Computed values

formula  case  functional  remark  apsis of the collision at 1 eV [Å]  apsis of the collision at 3 eV [Å]  apsis of the collision at 10 eV [Å]  apsis of the collision at 30 eV [Å]  apsis of the collision at 100 eV [Å]  apsis of the collision at 300 eV [Å]
neutral F atom interacting with a neutral Co atom in vacuum  lowest-energy electronic solution found, head-on encounter, energy as E_CM  scalar-relativistic LDA  not checked against measurements  1.240  1.203  1.111  0.968  0.756  0.565